Computed values

1. tin substituted for cobalt at the Σ11 (113)[1-10] symmetrical tilt grain boundary in fluorite-structured CoSi2, solute coverage of one atom per 0.94 nm²: PBEsol (remark: not checked against measurements) E_seg at the most stable segregation site, relative to a substitutional site in bulk CoSi2 (negative if bound) -0.80 eV
2. bare a-InGaZnO4, F atom (bonded to C; F-C 1.35 Å; one of 5 alike) of intact adsorbed hexafluorobutadiene, coverage 0.86 × 10¹⁴ cm⁻²: PBEsol ΔSCF on r2SCAN+rVV10 geometries (remark: not checked against measurements; one small patch, and a learned potential made the glass; a bond of the surface opens) F 1s BE shift from the 5-atom average of F bonded to C in gas-phase C4F6 -2.10 eV
3. AlN, C-for-N substitution adjacent to a Ga-for-Al substitution, charge +1, spin 1, about C1 symmetry, nucleus: N with 4 Al at 1.85 to 1.93 Å, 3.14 Å from the atom with the most spin: r2SCAN on HSE06 geometries (remark: in a test radical the isotropic part was over 25% off the all-electron value) isotropic hyperfine parameter A_iso of ¹⁴N 2.67 MHz, axial part b of the ¹⁴N hyperfine interaction (A∥ = a_iso + 2b) 1.74 MHz
4. short-circuited CoSi2(001)/ZrO2(001)/CoSi2(001) capacitor with a ferroelectric Pca2_1 film and Co-terminated electrodes, thickness = 8 cation planes, misfit strain applied to the fluorite-type CoSi2 electrodes, abrupt interfaces and a single domain assumed, polarization w.r.t. nonpolar cubic fluorite: PBEsol with a finer k-mesh on r2SCAN+rVV10 geometries (remark: the same calculation in r2SCAN+rVV10 missed its lab check; includes any change in the interface's bonding) change in electron Schottky barrier height on polarization reversal (P away from minus toward the electrode) -1.40 eV
5. bare TiN(100), surface Ti atom (bonded to 5 N, and to B of the adsorbate; level with the adsorbate-free surface's top heavy atom) beside the adsorbed product of the step B2H6 → H* + B2H5* (B2H6 dissociates at its B-H bond), coverage 0.86 per nm²: PBEsol ΔSCF on r2SCAN+rVV10 geometries (remark: its lab check passed, but had no case like this; the product may have lower forms) Ti 2p3/2 binding energy shift relative to the substrate peak 0.04 eV
6. the gas-phase ligand exchange SnCl2 + AlI3 → SnClI + AlClI2: ωB97X-D3(BJ) ΔS_rxn at 298 K and 1 bar 16.7 J/(mol K), zero-point energy difference (products minus reactants) 0.5 kJ/mol
7. the reaction O2* → 2 O* on Ru(10-15) precovered with 0.6 cymene per nm², 1.69 nm² cell, cymene: p-cymene: rev-vdW-DF2 (remark: this method missed its lab check on clean surfaces' barriers; the search may have missed a lower arrangement of the layer; the clean surface's value is doubtful; the clean surface's cell may differ in width) difference in gas-referenced transition-state energy between the covered and clean surfaces (covered − clean) 0.03 eV
8. NiSi2 (Fm-3m, cubic), additional atom of germanium, kick-out configuration on an Si site: PBEsol + defect scattering theory (remark: not checked against measurements; the real crystal may never be dilute in its defects; less reliable, as a host atom has left its site) Δρ0/c in the dilute limit 23.9 μΩ cm per at.%
9. indium zinc oxide (amorphous, 1 In per 2 Zn), Zn atom (bonded to 5 O; 3.51 Å from the defect) at an O vacancy holding one H (charge -1; as H on metal; the missing O was bonded to 2 In and 2 Zn; nearest metals Zn at 1.9 Å, In at 1.9 Å, Zn at 2.4 Å, In at 2.6 Å and Zn at 3.0 Å): HSE06 on r2SCAN geometries (remark: such values missed their lab check; a learned potential made the glass; it may ionize in a larger cell; metals trap two of the electrons, and in HSE06 such forms are almost never as stable as charge +1) ⁶⁷Zn NMR quadrupolar coupling parameter C_Q -16.3 MHz
10. thermal ALD of CuAl on Al/Cu-terminated η2-CuAl(001) (axes b < c < a) from Cu(hfac)(vtms), then AlCl3, then H2, doses: 10 Pa for 2 s then 100 Pa for 10 s then 100 Pa for 10 s, with 5 s purges, hfac: hexafluoroacetylacetonate, vtms: vinyltrimethylsilane, SiC5H12: a mean-field microkinetic model on RPBE//rev-vdW-DF2 (worse than guessing on published processes) (remark: this model missed its lab check; the precursor already loosens a ligand as it lands; the model has no sink for the precursor's carbon, so any that stays limits growth; saturation is unsure, as dense layers rebuild the surface; no growth of CuAl, with solid Al2O3 favoured; that may be false, as this functional puts deposition too far uphill) net Al GPC at 100 °C 0.00 atoms/nm², net Cu GPC at 100 °C 0.00 atoms/nm²
11. coherently strained Si0.5Ge0.5 on (001) silicon, Ge atom (bonded to 3 Si at 2.40 to 2.66 Å and 1 Ge at 2.45 Å; 2.1 Å from the defect's centre; 6.6 Å into the Si0.5Ge0.5 from the interface) at a Ge vacancy (charge -2; 7.8 Å into the Si0.5Ge0.5 from the interface) in a stack: HSE06 ΔSCF (remark: atoms' shifts narrowly missed their lab check; one small model of the interface) ΔBE (Ge 2p, same atom, with defect minus without) -0.87 eV
12. carbon at an interstitial site near the interface of nitrided SiO2 with the polar basal faces of 4H-SiC, 1.8 Å into the amorphous SiO2 from interface 1, the Si face, (0001), of 4H-SiC against nitrided SiO2, bonded to 1 C + 1 H at charge +2, bonded to 1 C + 2 Si at charge -2: r2SCAN (remark: one site in one model; its rebonding leaves an atom further out short of a bond; the defect moves or rebonds away from this site; not converged with the cell's size; the same calculation in HSE06 missed its lab check) spacing of the (q/q−1) and (q+1/q) charge transition levels, U_eff = ε(q/q−1) − ε(q+1/q), at q = +1 -0.19 eV
13. gas-phase ligand exchange between Ta(CH3)3I2 and Al(CH3)3 to form Ta(CH3)4I and Al(CH3)2I: CCSD(T)//ωB97X-D3(BJ) (remark: not checked against measurements) ΔH_rxn at 298 K 11.3 kJ/mol
14. water-induced Si–H scission in SiH(OH)2-H under aqueous conditions, model with 3 extra explicit waters, reacting associatively in pure water: DLPNO-CCSD(T)/CBS//B3LYP-D4 plus ωB97M-V/SMD solvation (remark: this method missed its lab check) overall free-energy barrier ΔG‡ (25 °C, largest climb from the reactants or any earlier minimum) 111.7 kJ/mol, log10(k_Eyring/s⁻¹) per bond at 25 °C in pure water -6.8
15. Nb (Im-3m, cubic), freestanding 0.46-nm-diameter nanowire oriented along the [100] direction, 3 atoms per unit cell: PBEsol on rescaled r2SCAN geometries (remark: not checked against measurements) per-atom excess energy E_exc vs. bulk (0 K) 2.668 eV/atom, excess energy normalized by the nominal surface area at 0 K 2.74 J/m^2
16. a-HfO2 carrying 6.7 OH nm⁻², 6.7 nm⁻² of which were then replaced by Cl, recoil ejection of HfCl from the surface, kick away from the surface along its normal, on HfCl as a whole, 2 Hf-O and 3 Hf-Cl anchoring bonds, Hf 2.37 Å below the topmost atom, 1.19 nm² cell, 0 K: RPBE on r2SCAN geometries (remark: not checked against measurements; a learned potential made the glass) ΔE for removal of neutral HfCl to infinity (all atoms frozen) 15.93 eV